DFT (r2SCAN) predicts that Ge2AsPSe2 in P-1 has a calculated bandgap energy of 0.7 eV. r2SCAN+rVV10 predicts that Nb2PdSe6 in C2/m, no. 12 has a calculated bandgap energy of 0.0 eV. HSEsol gives PdFe4Cr in F-43m, no. 216 a calculated bandgap energy of 0.0 eV. HISS predicts that zinc aluminate in Cmcm, no. 63 has a calculated bandgap energy of 6.9 eV.